With HSE06-D3(BJ)//r²SCAN+rVV10, we obtain for the ligand transfer F* + BCl3 → Cl* + BFCl2, which hands Cl to a top Sn atom (originally bonded to 6 F; already with 2 Cl in place of as many F) on SnF4(001) (1.65 nm² cell) (remark: r2SCAN+rVV10 missed its lab check on barriers; includes a rearrangement after desorption) a largest cumulative energy rise from any state to a later one on the reaction and desorption pathway of 0.72 eV.
Calculations on the reaction O-Ni(C5H5)* + HCOOH → O-Ni(O2CH)* + CpH (co-reactant's ligand exchange; following O-H* + NiCp2 → O-Ni(C5H5)* + CpH; the grafted Ni is bonded to one O of the surface) on silanol-terminated SiO2(101) in the α-cristobalite structure, αOH = 4.9 OH/nm² (single silanols only) (cell cross-section 1.63 nm² parallel to the surface) with ωB97M-V//r²SCAN+rVV10 (remark: r2SCAN+rVV10 missed its lab check on barriers; a barrierless path may exist; a higher saddle may lie on the way; a spin crossing wasn't calculated; the path ends above the lowest product, and the step's own rise may be far lower) yield a max(Ej − Ei) over all states i and later states j of the reaction path, including the desorbed state of 1.56 eV.
With rev-vdW-DF2//r²SCAN+rVV10, we obtain for the ligand transfer F* + SiCl2(CH3)2 → Cl* + SiFCl(CH3)2, which hands Cl to a top Hf atom (originally bonded to 6 F) on amorphous HfF4 (simulation cell with a 1.39 nm² cross-section parallel to the surface) (remark: r2SCAN+rVV10 missed its lab check on barriers; a more strongly bound state lies off this path; one site of one small amorphous model) a largest cumulative energy rise from any state to a later one on the reaction and desorption pathway of 0.65 eV.